DFT results

Crystal	Space group	System	Theory	Remark	ΔEf [eV]
Ga2PAs	P3m1, No. 156	neutral As vacancy (V_As), 36-atom cell, chemical potentials of the pure elements	GGA-PBEsol	-	2.66
Sn2Ge3Si3	P1, No. 1	neutral Ge-on-Si antisite (Ge_Si) (next to 3 Ge and 1 Sn), 32-atom cell, chemical potentials of the pure elements	GGA-PBE	doubtful: it includes the strain energy of another functional's geometry	-0.06
PbCl2-type barium dichloride	-	neutral Ba vacancy (V_Ba), 24-atom supercell, Ba-rich conditions	LDA	doubtful: it includes the strain energy of another functional's geometry	10.29
WMoSe3Te	P3m1, No. 156	neutral Se vacancy (V_Se) (site 5 of 6), 36-atom cell, chemical potentials of the pure elements	SCAN	doubtful: it includes the strain energy of another functional's geometry	3.37
TiTaSi4	F222, No. 22	neutral Ta vacancy (V_Ta), 48-atom cell, chemical potentials of the pure elements	SevenNet-l3i5 (machine-learned potential)	-	3.05
Ga5AlAs6	R3	neutral As vacancy (site 4 of 4), 24-atom cell, from the pure elements	GGA-PBEsol	doubtful	3.19
SnZnSe2	R3m, No. 160	neutral Sn vacancy (V_Sn), 28-atom cell, chemical potentials of the pure elements	PBE+D3(BJ)	-	1.74
MgZnO2	C2/m, No. 12	neutral Zn vacancy (V_Zn), 48-atom cell, chemical potentials of the pure elements	PET-OMat-S (machine-learned potential)	-	3.99
thenardite (disodium sulfate)	Fddd, No. 70	neutral native O interstitial (O_i), 28-atom cell, chemical potentials of the pure elements	GGA-PBE	-	2.21
6R-calcium disilicide	R-3m, No. 166	neutral native Si interstitial (Si_i), 24-atom supercell, Si-rich conditions	MS2	doubtful: it includes the strain energy of another functional's geometry	2.85
GaAl2As3	C2/m, No. 12	neutral As-on-Ga antisite (As_Ga), 30-atom cell, chemical potentials of the pure elements	GGA-PBE	doubtful: it includes the strain energy of another functional's geometry	0.40
ScAl2N3	P-3m1, No. 164	neutral N vacancy (V_N) (next to 1 Al and 4 Sc), 36-atom cell, chemical potentials of the pure elements	LDA	doubtful: it includes the strain energy of another functional's geometry	4.72